RbKSi2H6 (space group Pm); DFT-PBE; net magnetization 0.00 μ_B/atom
GaTiTaO6 (space group P42nm); PBE+D3; net magnetization 0.00 μ_B/atom
ZnMnO3 (space group R-3); r2SCAN+U; net magnetization 0.60 μ_B/atom
CuTaS3 (space group Pnma); DFT-r2SCAN; net magnetization 0.00 μ_B/atom